Computed values

Q: What does HSE06 give for the (11-20) surface of AlBAsSb (R3m) (3.9 Å film)?
A: The calculated VBM–CBM gap is 1.96 eV.